Calculated properties

compound	symmetry	functional	result
wolframite-type GaNbO<sub>4</sub>	-	r2SCAN meta-GGA	valence band edge slope dE_v/dT at 300 K with fixed lattice parameters 0.45 meV/K; fixed-lattice zero-point renormalisation of the valence band edge 308 meV; VBM renormalization at 300 K without thermal expansion 377 meV
BaSrMgTeO<sub>6</sub>	F-43m	r2SCAN meta-GGA	valence band edge slope dE_v/dT at 300 K with fixed lattice parameters 0.32 meV/K; fixed-lattice zero-point renormalisation of the valence band edge 254 meV; VBM renormalization at 300 K without thermal expansion 301 meV
ε-InSe	-	r2SCAN meta-GGA	valence band edge slope dE_v/dT at 300 K with fixed lattice parameters 0.06 meV/K; fixed-lattice zero-point renormalisation of the valence band edge 20 meV; VBM renormalization at 300 K without thermal expansion 32 meV
InSiTe<sub>3</sub>	P-31m	r2SCAN meta-GGA	fixed-lattice dE_CBM/dT at 300 K -0.08 meV/K; conduction band edge shift due to zero-point motion in a fixed cell -17 meV; conduction band edge shift at 300 K (fixed lattice) -35 meV